Crystal  Space group  Method  Density [g/cm³]  Energy above competing phases [meV/atom]  Cohesive energy [eV/atom]  States at Fermi level [per eV per atom]
Au3LaSi2  C2/m  r²SCAN  11.02  39  4.48  0.32